Computed values

α-cristobalite SiO$_{2}$(101) surface with 4.9 single silanol groups per nm², band of the bend of CH bonded to two C and O (mixed with the umbrella of CH3 bonded to C; 3 modes per cell) at the reacting site after the step O-SiMe3* + [AlMe2(OiPr)]2 → O-Al2Me3(OiPr)2* + SiMe4 (earlier: SiMe3(NMe2) binds at O-H and loses NMe2 as HNMe2), A$_{cell}$ = 1.6 nm²; DFT-PBEsol (remark: such values missed their lab check in r2SCAN+rVV10; the product may have lower forms); harmonic wavenumber (intensity-weighted mean) 1310 cm-1